formula & symmetry & case & method & result \\
\hline
Ag2HgGeSe2Te2 & C2 & Ga substituting for Hg, 1 in 4 & HSE06 & computed gap between filled and empty levels 0.000 eV \\
Mn$_{5}$Nb$_{4}$Zr(110) & P4/mmm, #123 & 8.6 Å film & PBEsol & work function 4.46 eV \\
ScCuIn & P-62m & (10-10) surface, 19.0 Å film & HISS & computed band gap 0.00 eV \\
CsH$_{4}$KPd(100) & I$\bar{4}$m2, #119 & 12.1 Å film & HSE06 & ionization potential 5.20 eV \\
AuCaSnY(110) & F$\bar{4}$3m, #216 & 10.3 Å film & LDA & work function 3.63 eV \\
Cl$_{3}$Np(0001) & P6$_{3}$/m, #176 & 8.4 Å film & HSE06 & net moment 1.00 μB per atom \\
F$_{6}$Mg$_{2}$Sr & P$\bar{3}$1m, #162 & $\mathrm{Cu_{Mg}}$, 1 in 6 & PBEsol+SOC & net spin moment of the cell 0.996 μB; largest spin moment on one atom 0.723 μB; largest orbital moment on one atom, in size 0.060 μB \\
ordered Mg$_{0.5}$Cd$_{0.25}$Hg$_{0.25}$Se$_{0.25}$Te$_{0.75}$ & Pm, #6 & - & r²SCAN & mean electron mass 0.14 electron masses \\